First-principles data

* TaN (P-62m), Ag substituting for Ta (3-fold site), 16.7% Ag: PBEsol density of states N(E) averaged over approximately EF ± 0.4 eV 0.327 states/eV per atom
* vanadium digermanide(112̄0) slab (P6₂22), 4.0 Å thin film: BEEF-vdW vacuum work function 4.65 eV
* TiPdZnAl(110) slab (F4̄3m), 8.7 Å thin film: MS-PBEl vacuum work function 4.41 eV
* Ta₄Rh₃ (P6/mmm), neutral Ta-on-Rh antisite (TaRh), calculated in a cell of 28 atoms: PBEsol density of states N(E) averaged over approximately EF ± 0.4 eV 0.820 states/eV per atom
* Pb₃SnSe₄(110) slab (P4/mmm), 15.1 Å thin film: HISS calculated energy band gap 0.83 eV
* ordered Ga₀.₂Al₀.₈As₀.₄Sb₀.₆(010) slab (Cm), 6.3 Å thin film: LDA E_vac − E_VBM 5.07 eV
* MgPd2Ga (Fm-3m), neutral Ga vacancy, 32-atom cell, from the pure elements: PET-OMAD-S (machine-learned potential) energy of formation 2.12 eV
* spinel magnesium orthogermanate, Se-on-O substitution (SeO), 1 out of 32: r2SCAN50 calculated largest spacing between adjacent energy levels near the Fermi level 6.710 eV, calculated HOMO-LUMO energy gap ΔEHL 6.710 eV; vs lab value: Mg2GeO4 (spinel, Fd-3m): optical gap = 5.1 eV (film, spectroscopic ellipsometry)